Computed values

monoclinic hafnia (#14), oxygen vacancy, charge -2, spin 1, on the O site with 4 Hf at a mean 2.20 Å, about C1 symmetry, nucleus: Hf with 6 O at 2.06 to 2.28 Å, 3.86 Å from the atom with the most spin | HSE06 (remark: hardly checked against measurements for such a metal; the ground state is unsure; the orbital term is left out, and may be large; the isotropic part lacks core polarization) | ¹⁷⁷Hf isotropic hyperfine parameter a_iso 22.4 MHz | ¹⁷⁷Hf dipolar HFC A_dip (A∥ = A_iso + 2A_dip) 2.51 MHz
zinc-blende aluminum phosphide, substitutional beryllium on the aluminum site, q = -1, without phonon-carrier scattering | HSE06 (partly with r2SCAN force constants) + T-matrix and Boltzmann transport (remark: the same calculation in r2SCAN missed its lab check on dopants that give free carriers; the defect's scattering is probably a little low) | critical defect density n_c for a 10% loss of lattice thermal conductivity (LTC) at 300 K 3.3e+19 per cm³ | critical defect density n_c for a 50% loss of lattice thermal conductivity (LTC) at 300 K 6e+20 per cm³
MeCHO adsorbed on amorphous SiO2 with 4.1 OH per nm², coverage 0.69 per nm², reacted: its O on 1 Si, 1 of its C on 1 O, inserted into a surface bond, and in the surface 1 Si-O bond opened | RPBE-D3//r2SCAN+rVV10 (remark: the same calculation in r2SCAN+rVV10 missed its lab check; one small patch, and a learned potential made the glass; the surface is metastable, as it has a lower form; other products may be lower) | reaction energy for chemisorption from the gas, with reaction at the surface (negative = exothermic) -1.22 eV
a-Al2O3 with a surface OH coverage of 7.2 per nm², reaction BuPO3H2 → O2P(OH)Bu* + H* (by O-H scission; BuPO3H2 = butylphosphonic acid), 1.11 nm² supercell | rev-vdW-DF2//r2SCAN+rVV10 (remark: r2SCAN+rVV10 missed its lab check on barriers; one patch of a glass that a learned potential made; other bonds change too; the slab has a lower form) | activation barrier from the adsorbed state 0.83 eV | ΔE_TS (vs. separated reactants) -1.57 eV
CuAl2 (I4/mcm), B migration by the interstitial mechanism, in the fastest direction, along [001], under 1 bar each of B2H6 and H2, as if the solution stayed dilute and no compound formed | RPBE + harmonic transition-state theory on rescaled r2SCAN geometries and vibrations (remark: not checked against measurements; beyond the dilute limit, so only a formal value) | common logarithm of the permeability coefficient in atoms per metre per second at 400 °C 18.4 | common logarithm of the permeability coefficient in atoms per metre per second at 800 °C 21.9
one B atom on free-standing monolayer h-BN with a single B vacancy | rev-vdW-DF2 on r2SCAN+rVV10 geometries (remark: barely checked against measurements) | adsorption energy at the most favorable site (isolated-atom reference, positive if exothermic) 16.22 eV | energy relative to an adatom on the pristine sheet (at its deepest site) -15.56 eV
SiF2(NH2)(NHSiH3) + H2O reaction yielding SiH3(NH2) + SiF2(OH)(NH2) in water, non-ionized species at 1 mol·L⁻¹ in pure water, solvent not modeled explicitly | ωB97M-V/C-PCM//B3LYP-D4 (remark: checked against only a few measurements) | change in Gibbs energy on reaction at 25 °C -37.2 kJ mol⁻¹
gas-phase reaction SbCl2(OiPr) → SbCl2 + OiPr | a collision-limit estimate on ωB97M-V//PBE0-D3(BJ) (remark: not checked against measurements) | log10 of an upper bound on the high-pressure rate constant in s⁻¹ at 200 °C -14.4 | log10 of an upper bound on the high-pressure rate constant in s⁻¹ at 300 °C -8.5 | log10 of an upper bound on the high-pressure rate constant in s⁻¹ at 400 °C -4.3
H2O2-mediated oxidation of the SiGe model compound GeH(SiH3)(OH)–H at the Ge–H bond in water, one-step oxidation, [etchant] = 1 M, 3 extra explicit H2O | ωB97M-V/SMD//B3LYP-D4 (remark: this method missed its lab check; B3LYP-D4 and ωB97M-V disagree, so the saddle may be misplaced; probably too high, as this functional overestimates saddles with a long O-O bond; ωB97M-V's barriers for Ge and SiGe are far above those from measured etch rates) | gas-phase electronic energy component of the Gibbs free energy of activation at 25 °C 58.7 kJ mol⁻¹ | continuum solvation component of the Gibbs free energy barrier at 25 °C 56.2 kJ mol⁻¹ | ZPE part of the Gibbs barrier (25 °C) -3.6 kJ mol⁻¹ | thermal enthalpy contribution to the Gibbs free energy of activation at 25 °C -0.4 kJ mol⁻¹ | -TΔS term in the Gibbs free energy barrier at 25 °C 51.4 kJ mol⁻¹
a-InGaZnO (In:Ga:Zn = 4:1:1), O atom (neighbours Ga at 1.94 Å (which has 4 O), Ga at 1.98 Å (3 O), In at 2.23 Å (6 O), In at 2.41 Å (5 O); 1.71 Å from the defect) at an O vacancy (charge 0; the missing O was bonded to 1 In and 2 Ga; nearest metals Ga at 1.4 Å, In at 1.9 Å, Ga at 2.0 Å, In at 3.5 Å and In at 3.6 Å), broadening of 1 eV, energy axis shifted so the ZnO peak matches experiment | LAK with a full core hole on r2SCAN geometries (remark: not checked against measurements; a learned potential made the glass) | X-ray absorption cross-section σ at O K-edge peak 1 of 2 1.12 Mb | absolute height of the 2nd of 2 peaks in the oxygen K-edge absorption spectrum 0.91 Mb
H-free a-SiO_xC_y with 9 at.% C (cell composition Si42C10O64), reaction Si-O + HF → Si-F + H-O of one molecule with one Si-O bond, molecule alongside, prior to cleavage of one 1.7 Å bond selected for a low saddle-point energy, between the attacked Si (bonded to 3 O, 1 C) and the leaving O (bonded to 2 Si, bond angle 125°) | r2SCAN+rVV10 (remark: the glass is a bond-switching model) | distance between the attacked Si and the leaving O 1.73 Å | d(Si–F) between the attacked atom and the F from the molecule 2.92 Å | separation of the migrating hydrogen from the molecule-derived fluorine 0.95 Å | distance between the leaving O and the transferred H 1.79 Å
H-elimination step cyclo[CH(O)CH2CH2CHCHCH]* → cyclo[CH(O)CH2CHCHCHCH]* + H* on an Rh(111) slab | harmonic transition-state theory on optB88-vdW//rev-vdW-DF2 (remark: the same calculation in rev-vdW-DF2 missed its lab check on barriers) | log10 of the forward rate constant in s⁻¹ at 200 °C 7.7 | log10 of the forward rate constant in s⁻¹ at 300 °C 8.6 | log10 of the forward rate constant in s⁻¹ at 400 °C 9.3 | log10 of the reverse rate constant in s⁻¹ at 300 °C, per site at unit coverages 7.1
clean NiAl(110), surface Ni atom (bonded to 6 Al and 4 Ni, and to Ti of the adsorbate; 0.1 Å below the adsorbate-free surface's top heavy atom) beside intact adsorbed TiBr4, surface concentration Γ = 1.08 nm⁻² | r2SCAN ΔSCF on r2SCAN+rVV10 geometries (remark: its lab check passed, but had no case like this) | E_B(Ni 2p3/2) (E_F = 0, calibrated to one experimental line) 853.46 eV | Ni 2p3/2 BE shift from the substrate signal 0.59 eV | initial-state component of the Ni 2p3/2 binding energy shift with respect to the substrate line 0.68 eV | final-state contribution to the Ni 2p3/2 core-level shift relative to the substrate peak -0.09 eV
bixbyite indium(III) oxide, substitutional nitrogen on the oxygen site complexed with interstitial fluorine, charge -1, spin 1/2, about C1 symmetry, nucleus: In with 5 O at 2.14 to 2.29 Å and 1 N at 2.18 Å, 2.18 Å from the atom with the most spin | PBEsol on HSE06 geometries (remark: a lower, rearranged state exists; the isotropic part lacks core polarization) | isotropic hyperfine coupling constant a_iso for ¹¹⁵In -163 MHz | ¹¹⁵In anisotropic HF coupling A_aniso (A∥ = A_iso + 2A_aniso) -2.46 MHz
reaction chain-C6* → 2 CCC* on Al-terminated γ-TiAl(110), chain-C6: a chain of bare carbon atoms | harmonic transition-state theory on RPBE//rev-vdW-DF2 | log10 of the forward rate constant in s⁻¹ at 200 °C -1.1 | log10 of the forward rate constant in s⁻¹ at 300 °C 1.5 | log10 of the forward rate constant in s⁻¹ at 400 °C 3.3 | log10 of the reverse rate constant in s⁻¹ at 300 °C, per site at unit coverages -3.6
amorphous Si2N2O surface model with NH2, OH and NH groups at respective areal densities of 1.7, 3.4 and 3.4 nm⁻², reaction N-H* + SiHCl3 → N-SiHCl2* + HCl, cell footprint 1.18 nm², gas pressure set to 10 Pa | transition-state theory on rev-vdW-DF2//r2SCAN+rVV10 (remark: this method missed its lab check on sticking probabilities; includes a surface proton's move; its edge-sharing tetrahedra may be unusually reactive; one patch of a glass that a learned potential made; the slab has a lower form; with estimated vibrations) | log10[k(250 °C)/s⁻¹] for the adsorbed precursor state reacting 8.7